Calculated properties

formula & space group & case & theory & result \\
\hline
AcLi$_2$BSe$_4$ & No. 121 & - & DFT (r2SCAN) & density 5.382 g/cm³; mean distance to the nearest neighbour 2.348 Å; lattice constant a 6.698 Å; lattice constant c 7.808 Å; mean distance from Se to its nearest neighbour 2.081 Å \\
Pt$_2$CsFr$_3$H$_4$ & No. 38 & - & hybrid DFT (HSE06) & volume 28.2 Å³ per atom \\
LiCsI$_2$ & No. 129 & -1.5% strain applied along the [001] axis & GAM & lowest optical phonon at the zone centre (negative if imaginary) 10.74 cm⁻¹; mean electronic relative permittivity 3.049; long-wavelength refractive index (mean over directions) 1.746; birefringence (extraordinary less ordinary index) -0.028 \\
Y4AuZn2Al & R-3m & - & DFT (r2SCAN) & resistivity from phonons at 300 K (in the basal plane) 43.34 μΩ cm; resistivity from phonons at 300 K (along c) 52.67 μΩ cm; electron-phonon coupling constant λ 0.499; electrons' mean free path at 300 K 4.128 nm \\